Simulation summary

formula	symmetry	case	functional	remark	result
Mg–Te pair (neutral atoms, isolated)	-	lowest electronic state found, relative to the separated-atom limit	scalar-relativistic PBE0	not checked against measurements	interaction energy (0.6 Å apart) 697.8 eV; interaction energy (0.7 Å apart) 434.5 eV; interaction energy (0.8 Å apart) 269.3 eV; interaction energy (0.9 Å apart) 167.1 eV; interaction energy (1 Å apart) 106.1 eV; interaction energy (1.1 Å apart) 69.36 eV
a (001) superlattice of rutile TiO2 and SnO2	-	5 and 1 cation planes in turn, stress-free, space group Cmcm, the ideal rutile cell's axes a ≤ b, single domain at 0 K and fixed strain	DFT (LDA)	the same calculation in r2SCAN+rVV10 missed its lab check; the rutile cell can't hold a distortion that may lower it; undoped rutile TiO2 comes out much too soft	permittivity between fields of ±1 MV/cm (normal to the layers) 168; polarization induced by 1 MV/cm (normal to the layers) 14.81 μC/cm²; energy density stored at 1 MV/cm (normal to the layers) 6.46 J/cm³
the gas-phase dissociation HMe-amd → CH3NHC(CH3)NCH2 + H	-	parent molecule: N,N'-dimethylacetamidine	PBE0-D3(BJ)//ωB97X-D3(BJ)	not checked against measurements	bond dissociation energy at 0 K 3.47 eV
ZrBi	Cmcm	r2SCAN structure, axes a < b < c	r2SCAN+SOC + Boltzmann transport with a constant relaxation time	the same calculation in r2SCAN missed its lab check on Hall coefficients for a constant mean free path	ordinary weak-field Hall coefficient at 295 K (negative if electron-like) (field along a) 7.64 ×10⁻¹⁰ m³/C; ordinary weak-field Hall coefficient at 295 K (negative if electron-like) (field along b) 10.2 ×10⁻¹⁰ m³/C; ordinary weak-field Hall coefficient at 295 K (negative if electron-like) (field along c) -0.657 ×10⁻¹⁰ m³/C; ordinary weak-field Hall coefficient at 295 K (negative if electron-like) (averaged over directions) 5.74 ×10⁻¹⁰ m³/C